Calculated properties

L12 VCo$_{3}$ | r2SCAN meta-GGA | unscreened intraband plasma energy 4.27 eV | first (lowest) plasmon energy 12.31 eV | Q$_{LSP}$ (−ε′/ε″) at 633 nm 0.03 | solar absorptance α$_{s}$ (opaque) 34 % | visible light transmission (VLT) through a 10 nm film 10 % | average interband ε₂ between 800 and 2500 nm 51
BaAlSi in P$\bar{6}$m2 | r2SCAN meta-GGA | unscreened intraband plasma energy 3.37 eV | minimum unscreened ħω_p over polarizations 2.29 eV | first (lowest) plasmon energy 11.21 eV | interband threshold energy E$_{ib}$ 0.69 eV | solar absorptance α$_{s}$ (opaque) 61 % | visible light transmission (VLT) through a 10 nm film 38 %